[r²SCAN ΔSCF] low-density non-crystalline InGaZnO4 (mass density 4.75 g/cm³), O atom (neighbours Ga at 1.90 Å (which has 4 O), Zn at 2.00 Å (4 O), In at 2.21 Å (5 O), In at 2.51 Å (5 O); 2.5 Å from the defect) at interstitial H (charge -1; as H on metal; nearest metals Ga at 1.6 Å, Ga at 2.0 Å, Ga at 2.8 Å, Zn at 3.3 Å and In at 3.4 Å) (remark: not checked against measurements; a learned potential made the glass; usually not the lowest form at this charge; without the cell's charged background, about 0.2 eV higher per unit of positive charge): core-level O 1s binding-energy shift (relative to its element's mean in the defect-free film) = -0.10 eV